Calculations on Zn4BeS5 (I-4m2) with r2SCAN yield a (s11 + s12) at T = 0 K of 9.46 1/TPa, an elastic compliance S13 at 0 K of -5.17 1/TPa and an elastic compliance S33 at 0 K of 14.2 1/TPa.

With r2SCAN, we obtain for hexagonal vanadium digermanide (#180) a (s11 + s12) at T = 0 K of 3.30 1/TPa, an elastic compliance S13 at 0 K of -0.68 1/TPa and an elastic compliance S33 at 0 K of 3.38 1/TPa.

Calculations on Ba5Ta4O15 (P-3m1) with r2SCAN yield a (s11 + s12) at T = 0 K of 3.63 1/TPa, an elastic compliance S13 at 0 K of -1.36 1/TPa and an elastic compliance S33 at 0 K of 6.28 1/TPa.

With r2SCAN, we obtain for γ-orthorhombic elemental boron an elastic compliance S11 at 0 K of 1.64 1/TPa, an elastic compliance S22 at 0 K of 1.89 1/TPa, an elastic compliance S33 at 0 K of 2.27 1/TPa, an elastic compliance S12 at 0 K of -0.20 1/TPa, an elastic compliance S13 at 0 K of -0.09 1/TPa and an elastic compliance S23 at 0 K of -0.30 1/TPa.

With r²SCAN+rVV10, we obtain for rhombohedral ordered Sn0.75Ge0.25Te (#160) a (s11 + s12) at T = 0 K of 16.7 1/TPa, an elastic compliance S13 at 0 K of -10.5 1/TPa and an elastic compliance S33 at 0 K of 36.6 1/TPa.

With r2SCAN, we obtain for tetragonal ZrCuSiP (#129) a (s11 + s12) at T = 0 K of 3.43 1/TPa, an elastic compliance S13 at 0 K of -1.38 1/TPa and an elastic compliance S33 at 0 K of 5.75 1/TPa.

Calculations on D019 WCo3 with r2SCAN yield a (s11 + s12) at T = 0 K of 1.77 1/TPa, an elastic compliance S13 at 0 K of -0.45 1/TPa and an elastic compliance S33 at 0 K of 2.36 1/TPa.

Calculations on hexagonal TiCrP (#189) with r2SCAN yield a (s11 + s12) at T = 0 K of 2.38 1/TPa, an elastic compliance S13 at 0 K of -0.90 1/TPa and an elastic compliance S33 at 0 K of 4.05 1/TPa.